Calculated properties

Task: estimate the RPBE//rev-vdW-DF2 result for CH3CH2OH(ads) → CH2CH2OH(ads) + H(ads) on Ir(111) with 1.9 nm⁻² of preadsorbed hexafluoroacetylacetonate (1.61 nm² cell, hfac: hexafluoroacetylacetonate) (remark: the reactant is unbound in this method, so this means little).
Answer: forward activation barrier from the adsorbed reactant 0.87 eV

Q: What does RPBE//rev-vdW-DF2 give for the reaction CH3NH* → CH3N* + H* on Al-terminated D023-ZrAl3(110)?
A: The forward activation barrier from the adsorbed reactant is 1.55 eV.

Q: What does RPBE//rev-vdW-DF2 give for CH3CH(CH3)OH* decomposition to CH3CH(CH3)O* and H* on the (111) face of rhodium carrying 1.9 acetylacetonate groups per square nanometer (1.57 nm² cell, acac: acetylacetonate) (remark: the barrier may be too high, as the path starts above the reactants' lowest state; the reactant is unbound in this method, so this means little)?
A: The forward activation barrier from the adsorbed reactant is 1.22 eV.

Q: What does optB88-vdW//rev-vdW-DF2 give for dissociation of adsorbed N2H4 into 2 NH2* on Mo(110) precovered with 2.3 EtCp nm⁻² (supercell area of 1.75 nm²) (remark: the same calculation in rev-vdW-DF2 missed its lab check on clean surfaces' barriers)?
A: The forward activation barrier from the adsorbed reactant is 0.24 eV and the reverse activation barrier from the separately adsorbed products is 3.14 eV.

Q: What does rev-vdW-DF2 give for the reaction Hf(cyclo[CCHCHCHCH])(NH)* → Hf(cyclo[CCHCHCHCH])* + NH* on Hf/N-terminated HfN(100) (remark: this method missed its lab check)?
A: The forward activation barrier from the adsorbed reactant is 2.35 eV.

Q: What does r2SCAN+rVV10//rev-vdW-DF2 give for the reaction Al(N(CH3)2)Cl2* → Al(N(CH3)2)Cl* + Cl* on Al-terminated NiAl(100) (remark: the same calculation in rev-vdW-DF2 missed its lab check)?
A: The forward activation barrier from the adsorbed reactant is 0.31 eV and the transition-state energy referenced to the vapour-phase reactant is -2.97 eV.

Q: What does rev-vdW-DF2 give for the reaction TiCpCl3* → Ti(cyclo[CCHCHCHCH])Cl3* + H* on Al-terminated γ-TiAl(110) precovered with 17.5 Al per nm² (supercell area of 1.37 nm²) (remark: this method missed its lab check on clean surfaces' barriers; an adsorbed state may be short-lived; the barrier may be too low, as DFT didn't follow the whole path; the saddle is mainly another motion than the bond's breaking)?
A: The forward activation barrier from the adsorbed reactant is 1.20 eV.

Task: estimate the rev-vdW-DF2 result for the reaction Ru(Me-amd)2(CO)2* → Ru(CH3NC(CH3)NCH2)(Me-amd)(CO)2* + H* on Ru(0001) precovered with 4.4 C2H5 per nm² (1.59 nm² cell, Me-amd: N,N'-dimethylacetamidinate) (remark: this method missed its lab check on clean surfaces' barriers; the layer rearranges into a higher form than its reference, and a lower one may exist; the search may have missed a lower arrangement of the layer).
Answer: forward activation barrier from the adsorbed reactant 0.49 eV and transition-state energy referenced to the vapour-phase reactant -1.43 eV

Task: estimate the r2SCAN+rVV10//rev-vdW-DF2 result for the reaction Cu(P(CH3)3)(Cp)* → Cu(Cp)* + P(CH3)3* on Al-terminated θ-CuAl2(001) precovered with 16.4 H per nm² (supercell area of 1.83 nm²) (remark: the same calculation in rev-vdW-DF2 missed its lab check on clean surfaces' barriers; the surface itself rearranges; the layer rearranges into a higher form than its reference, and a lower one may exist; may include a further rebuilding of the surface).
Answer: forward activation barrier from the adsorbed reactant 0.51 eV, transition-state energy referenced to the vapour-phase reactant -0.61 eV and coverage-induced shift of the transition-state energy from its clean-surface value, both relative to the gas phase 0.78 eV

Q: What does RPBE//rev-vdW-DF2 give for surface decomposition of SiBrI2* to SiI2* + Br* on the Si termination of Mo5Si3(110) (remark: further bonds break past the saddle)?
A: The forward activation barrier from the adsorbed reactant is 0.13 eV.

Task: estimate the optB88-vdW//rev-vdW-DF2 result for the reaction Sc(Me-amd)Cp2* → Sc(cyclo[CCHCHCHCH])(Me-amd)(Cp)* + H* on Al/Sc-terminated Al3Sc(111) precovered with 2.0 (Cp) per nm² (2.03 nm² cell, Me-amd: N,N'-dimethylacetamidinate) (remark: the same calculation in rev-vdW-DF2 missed its lab check on clean surfaces' barriers).
Answer: forward activation barrier from the adsorbed reactant 1.26 eV

Task: estimate the rev-vdW-DF2 result for cleavage of the Al–EtCp bond in adsorbed Al(N(CH3)2)2(EtCp) to give Al(N(CH3)2)2* + EtCp* on RuAl(100), Al-terminated (remark: this method missed its lab check; an adsorbate's ring lies on the surface, and has nearly left its metal).
Answer: forward activation barrier from the adsorbed reactant 0.52 eV

Q: What does rev-vdW-DF2 give for SiF2I* → SiF2* + I* on Si-terminated ZrSi2(021) (c < a < b) (remark: this method missed its lab check)?
A: The forward activation barrier from the adsorbed reactant is 0.22 eV.

Q: What does r2SCAN+rVV10//rev-vdW-DF2 give for SiBrI2* dissociation into SiBrI* + I* on ScSi(010) (Sc/Si termination, c < a < b setting) (remark: the same calculation in rev-vdW-DF2 missed its lab check; further bonds break past the saddle)?
A: The forward activation barrier from the adsorbed reactant is 0.04 eV.

Task: estimate the optB88-vdW//rev-vdW-DF2 result for the reaction CoCp(CO)2* → CoCp(CO)* + CO* on Si-terminated CoSi2(111) precovered with 5.4 CH3 per nm² (supercell area of 1.49 nm²) (remark: the same calculation in rev-vdW-DF2 missed its lab check on clean surfaces' barriers; the surface itself rearranges).
Answer: forward activation barrier from the adsorbed reactant 0.20 eV, transition-state energy referenced to the vapour-phase reactant -1.13 eV and coverage-induced shift of the transition-state energy from its clean-surface value, both relative to the gas phase -0.69 eV

Q: What does r2SCAN+rVV10//rev-vdW-DF2 give for the reaction AlH(CH3)2* → AlH(CH3)* + CH3* on the Al/Ir termination of IrAl(110) precovered by CH3 at 7.8 per nm² (supercell area of 1.02 nm²) (remark: the same calculation in rev-vdW-DF2 missed its lab check on clean surfaces' barriers; an adsorbed state may be short-lived; the saddle has no imaginary mode on a rigid slab; the surface itself rearranges; the layer rearranges into a higher form than its reference, and a lower one may exist)?
A: The forward activation barrier from the adsorbed reactant is 1.73 eV.

Q: What does rev-vdW-DF2 give for the reaction SiH3N(CH3)2* → N(CH3)2* + SiH3* on Si-terminated C54-TiSi2(111) precovered with 8.8 Br per nm² (supercell area of 1.36 nm²) (remark: this method missed its lab check on clean surfaces' barriers; the surface itself rearranges; an adsorbed state may be short-lived; it may split as it lands; the layer has a lower arrangement that the search missed; the layer rearranges into a higher form than its reference, and a lower one may exist; the search may have missed a lower arrangement of the layer; may include a further rebuilding of the surface; the layer is metastable; only an estimate, as no saddle converged)?
A: The forward activation barrier from the adsorbed reactant is 2.01 eV.

Task: estimate the r2SCAN+rVV10//rev-vdW-DF2 result for the reaction TiO(CH3CH(CH3)O)3* → TiO(CH3CH(CH3)O)2* + CH3CH(CH3)O* on N/Ti-terminated TiN(100) (remark: the same calculation in rev-vdW-DF2 missed its lab check).
Answer: forward activation barrier from the adsorbed reactant 1.54 eV

Q: What does RPBE//rev-vdW-DF2 give for iodine loss from adsorbed SiIOH (SiIOH* → SiOH* + I*) on the Mo/Si-terminated (110) slab of tetragonal MoSi2 (remark: the saddle has no imaginary mode on a rigid slab)?
A: The forward activation barrier from the adsorbed reactant is 0.00 eV.

Task: estimate the r2SCAN+rVV10//rev-vdW-DF2 result for the reaction Si3H8* → SiH3SiH2* + SiH3* on Ni/Si-terminated NiSi(111) precovered with 8.6 CO per nm² (1.16 nm² cell) (remark: the same calculation in rev-vdW-DF2 missed its lab check on clean surfaces' barriers; the surface itself rearranges; the barrier may be too high, as the path starts above the reactants' lowest state; the layer rearranges into a higher form than its reference, and a lower one may exist).
Answer: forward activation barrier from the adsorbed reactant 3.57 eV

Task: estimate the optB88-vdW//rev-vdW-DF2 result for the reaction cyclo[C(O)CCHCH2CHCCH2CH2]* → CCHCH2CHCCH2CH2CO* on Pt(111) (remark: the same calculation in rev-vdW-DF2 missed its lab check).
Answer: forward activation barrier from the adsorbed reactant 1.04 eV

Q: What does rev-vdW-DF2 give for the reaction Ni(CH2CHCH2)(Cp)* → Ni(Cp)* + CH2CHCH2* on Ni-terminated δ-Ni2Si(100) (axes b < a < c) precovered with 13.4 Si per nm² (supercell area of 1.05 nm²) (remark: this method missed its lab check on clean surfaces' barriers; the surface itself rearranges)?
A: The forward activation barrier from the adsorbed reactant is 0.11 eV and the transition-state energy referenced to the vapour-phase reactant is -2.16 eV.

Q: What does RPBE//rev-vdW-DF2 give for the reaction Al(N(CH3)2)I* → Al(N(CH3)2)* + I* on Al/Cu-terminated η2-CuAl(001) (axes b < c < a)?
A: The forward activation barrier from the adsorbed reactant is 0.49 eV.

Task: estimate the rev-vdW-DF2 result for the reaction Ni(CH2CHCH)* → Ni* + CH2CHCH* on Al-terminated Ni2Al3(10-11) (remark: this method missed its lab check).
Answer: forward activation barrier from the adsorbed reactant 0.52 eV